Crystal & Symmetry & Method & Result \\
\hline
Br2 Pb2 S1 & R-3m & DFT-LDA & C$_{13}$ 23.27 GPa; C$_{33}$ 39.81 GPa; C$_{44}$ 18.03 GPa; ν$_H$ 0.294 \\
Mg3Zn2Se5 & R-3m & GGA-PBEsol & C$_{13}$ 41.00 GPa; C$_{33}$ 130.2 GPa; C$_{44}$ 36.78 GPa; ν$_H$ 0.272; isotropic aggregate V$_P$ 4.883 km s⁻¹; transverse sound velocity v$_t$ of the polycrystalline aggregate 2.731 km s⁻¹ \\
ordered Sr$_{0.8}$Ba$_{0.2}$S & I4/mmm & GGA-PBEsol & C$_{13}$ 18.36 GPa; C$_{33}$ 117.6 GPa; C$_{44}$ 23.82 GPa; ν$_H$ 0.242; isotropic aggregate V$_P$ 4.922 km s⁻¹; transverse sound velocity v$_t$ of the polycrystalline aggregate 2.871 km s⁻¹ \\
ordered Hg$_{0.25}$Mg$_{0.75}$S$_{0.5}$Te$_{0.5}$ & P3m1 & GGA-PBEsol & C$_{13}$ 30.80 GPa; C$_{33}$ 63.70 GPa; C$_{44}$ 11.71 GPa; ν$_H$ 0.357; isotropic aggregate V$_P$ 3.754 km s⁻¹; transverse sound velocity v$_t$ of the polycrystalline aggregate 1.770 km s⁻¹ \\
As1 In3 O4 & P6$_3$ & r²SCAN & C$_{13}$ 9.72 GPa; C$_{33}$ 43.27 GPa; C$_{44}$ 16.52 GPa; ν$_H$ 0.172; isotropic aggregate V$_P$ 2.498 km s⁻¹; transverse sound velocity v$_t$ of the polycrystalline aggregate 1.572 km s⁻¹ \\
Hf2 S2 Se4 Zr1 & P3m1 & HSE06+D3(BJ) & C$_{13}$ 11.72 GPa; C$_{33}$ 57.88 GPa; C$_{44}$ 17.57 GPa; ν$_H$ 0.206 \\
Fe1 Li1 O6 Pb2 & R3 & GGA-PBEsol & C$_{13}$ 37.90 GPa; C$_{33}$ 73.44 GPa; C$_{44}$ 42.52 GPa; max. atomic spin moment m$_s$ 1.398 Bohr magnetons; ν$_H$ 0.246; isotropic aggregate V$_P$ 4.035 km s⁻¹ \\
Y3Fe2Mg & P4/mmm & GGA-PBEsol & C$_{13}$ 40.04 GPa; C$_{33}$ 64.69 GPa; C$_{44}$ 26.58 GPa; max. atomic spin moment m$_s$ 1.741 Bohr magnetons; ν$_H$ 0.310; isotropic aggregate V$_P$ 4.027 km s⁻¹ \\
Cd4Zn4S7Se & P3m1 & GGA-PBEsol & C$_{13}$ 45.33 GPa; C$_{33}$ 123.3 GPa; C$_{44}$ 18.25 GPa; ν$_H$ 0.346; isotropic aggregate V$_P$ 4.492 km s⁻¹; transverse sound velocity v$_t$ of the polycrystalline aggregate 2.178 km s⁻¹ \\
Ba1 In2 & P6/mmm & DFT-LDA & C$_{13}$ 25.61 GPa; C$_{33}$ 32.66 GPa; C$_{44}$ 21.20 GPa; ν$_H$ 0.259; isotropic aggregate V$_P$ 3.215 km s⁻¹; transverse sound velocity v$_t$ of the polycrystalline aggregate 1.833 km s⁻¹ \\
K1 Rh1 Se2 & R3m & GGA-PBEsol & C$_{13}$ 34.40 GPa; C$_{33}$ 76.12 GPa; C$_{44}$ 25.19 GPa; ν$_H$ 0.283; isotropic aggregate V$_P$ 4.177 km s⁻¹; transverse sound velocity v$_t$ of the polycrystalline aggregate 2.296 km s⁻¹ \\
Au2 Sn1 & I4/mmm & r²SCAN & C$_{13}$ 88.78 GPa; C$_{33}$ 212.2 GPa; C$_{44}$ 17.99 GPa; ν$_H$ 0.406 \\
C1 Ga1 O1 Y1 & P6$_3$mc & GGA-PBEsol & C$_{13}$ 98.81 GPa; C$_{33}$ 254.0 GPa; C$_{44}$ 87.97 GPa; ν$_H$ 0.249; isotropic aggregate V$_P$ 7.003 km s⁻¹; transverse sound velocity v$_t$ of the polycrystalline aggregate 4.048 km s⁻¹ \\
Al2 Ga2 In3 P7 & R3m & GGA-PBEsol & C$_{13}$ 41.66 GPa; C$_{33}$ 150.2 GPa; C$_{44}$ 35.08 GPa; ν$_H$ 0.276; Vickers hardness predicted by an empirical model 6.039 GPa; isotropic aggregate V$_P$ 5.690 km s⁻¹ \\
Ba2 Sb2 Sr1 & P-3m1 & vdW-DF-cx & C$_{13}$ 20.23 GPa; C$_{33}$ 44.17 GPa; C$_{44}$ 15.12 GPa; ν$_H$ 0.338; isotropic aggregate V$_P$ 3.057 km s⁻¹; transverse sound velocity v$_t$ of the polycrystalline aggregate 1.512 km s⁻¹ \\
Li2 O4 Sb1 Tl1 & I-42m & GGA-PBEsol & C$_{13}$ 40.87 GPa; C$_{33}$ 61.44 GPa; C$_{44}$ 7.16 GPa; ν$_H$ 0.386; isotropic aggregate V$_P$ 3.475 km s⁻¹; transverse sound velocity v$_t$ of the polycrystalline aggregate 1.499 km s⁻¹ \\
Cs2 Ge1 Te4 Zn1 & I-42m & GGA-PBEsol & C$_{13}$ 7.18 GPa; C$_{33}$ 56.23 GPa; C$_{44}$ 6.57 GPa; ν$_H$ 0.298; isotropic aggregate V$_P$ 2.360 km s⁻¹; transverse sound velocity v$_t$ of the polycrystalline aggregate 1.267 km s⁻¹ \\
O8 Sc1 Si2 Ta1 & I-4 & GGA-PBEsol & C$_{13}$ 143.4 GPa; C$_{33}$ 332.3 GPa; C$_{44}$ 86.80 GPa; ν$_H$ 0.304; isotropic aggregate V$_P$ 7.984 km s⁻¹; transverse sound velocity v$_t$ of the polycrystalline aggregate 4.235 km s⁻¹ \\
Br6 Na1 Pb1 Tl1 & P312 & GGA-PBEsol & C$_{13}$ 10.22 GPa; C$_{33}$ 18.09 GPa; C$_{44}$ 4.30 GPa; ν$_H$ 0.359; isotropic aggregate V$_P$ 2.062 km s⁻¹; transverse sound velocity v$_t$ of the polycrystalline aggregate 0.967 km s⁻¹ \\
Ba2 Cl2 Mg1 Se2 & I4/mmm & GGA-PBEsol & C$_{13}$ 23.59 GPa; C$_{33}$ 68.78 GPa; C$_{44}$ 4.51 GPa; ν$_H$ 0.352; isotropic aggregate V$_P$ 3.552 km s⁻¹; transverse sound velocity v$_t$ of the polycrystalline aggregate 1.696 km s⁻¹ \\
Cs1 S2 Sc1 & R-3m & GGA-PBEsol & C$_{13}$ 28.29 GPa; C$_{33}$ 112.9 GPa; C$_{44}$ 31.38 GPa; ν$_H$ 0.243; isotropic aggregate V$_P$ 4.791 km s⁻¹; transverse sound velocity v$_t$ of the polycrystalline aggregate 2.790 km s⁻¹ \\
CuGa3P2S2 & P-4m2 & GGA-PBEsol & C$_{13}$ 66.22 GPa; C$_{33}$ 122.3 GPa; C$_{44}$ 56.27 GPa; ν$_H$ 0.282; isotropic aggregate V$_P$ 5.789 km s⁻¹; transverse sound velocity v$_t$ of the polycrystalline aggregate 3.190 km s⁻¹ \\
Au2 S4 W1 & I-42m & DFT-LDA & C$_{13}$ 26.36 GPa; C$_{33}$ 32.17 GPa; C$_{44}$ 21.80 GPa; ν$_H$ 0.255 \\
LiBaOH & P4/nmm & DFT-LDA & C$_{13}$ 22.73 GPa; C$_{33}$ 130.0 GPa; C$_{44}$ 30.65 GPa; ν$_H$ 0.246; isotropic aggregate V$_P$ 4.846 km s⁻¹; transverse sound velocity v$_t$ of the polycrystalline aggregate 2.814 km s⁻¹ \\
Au1 Cu1 V2 & P4mm & GGA-PBEsol & C$_{13}$ 148.4 GPa; C$_{33}$ 279.5 GPa; C$_{44}$ 73.24 GPa; direction-averaged ω$_p$ 4.288 eV; ω$_p$ (basal plane) 4.563 eV; free-carrier plasma energy in the c direction 3.677 eV \\
Ag1 Rh2 Sc1 & P4/mmm & HSE & C$_{13}$ 138.8 GPa; C$_{33}$ 215.1 GPa; C$_{44}$ 89.73 GPa; ν$_H$ 0.323; isotropic aggregate V$_P$ 5.082 km s⁻¹; transverse sound velocity v$_t$ of the polycrystalline aggregate 2.599 km s⁻¹ \\
MgInAlTe4 & I-4 & HISS+SOC & C$_{13}$ 23.61 GPa; C$_{33}$ 41.72 GPa; C$_{44}$ 22.82 GPa; ν$_H$ 0.267; isotropic aggregate V$_P$ 3.179 km s⁻¹; transverse sound velocity v$_t$ of the polycrystalline aggregate 1.792 km s⁻¹ \\
Br3 Cs2 K1 & P-3m1 & GGA-PBEsol & C$_{13}$ 10.98 GPa; C$_{33}$ 18.69 GPa; C$_{44}$ 10.48 GPa; ν$_H$ 0.296; isotropic aggregate V$_P$ 2.465 km s⁻¹; transverse sound velocity v$_t$ of the polycrystalline aggregate 1.327 km s⁻¹ \\
C1 Rh1 V2 & R-3m & GGA-PBEsol & C$_{13}$ 151.5 GPa; C$_{33}$ 499.4 GPa; C$_{44}$ 89.30 GPa; direction-averaged ω$_p$ 5.201 eV; ω$_p$ (basal plane) 6.024 eV; free-carrier plasma energy in the c direction 2.924 eV \\
Be1 Bi1 Na1 & P6$_3$/mmc & BEEF-vdW & C$_{13}$ 5.88 GPa; C$_{33}$ 31.85 GPa; C$_{44}$ 8.68 GPa; ν$_H$ 0.227; isotropic aggregate V$_P$ 3.247 km s⁻¹; transverse sound velocity v$_t$ of the polycrystalline aggregate 1.930 km s⁻¹ \\
C2 Mo1 Ta1 & R3m & GGA-PBEsol & C$_{13}$ 238.2 GPa; C$_{33}$ 674.3 GPa; C$_{44}$ 200.5 GPa; direction-averaged ω$_p$ 5.023 eV; ω$_p$ (basal plane) 4.523 eV; free-carrier plasma energy in the c direction 5.898 eV \\
Fe2Co2Al & R-3m & GGA-PBEsol & C$_{13}$ 92.74 GPa; C$_{33}$ 388.5 GPa; C$_{44}$ 87.33 GPa; max. atomic spin moment m$_s$ 2.454 Bohr magnetons; ν$_H$ 0.281; isotropic aggregate V$_P$ 6.617 km s⁻¹ \\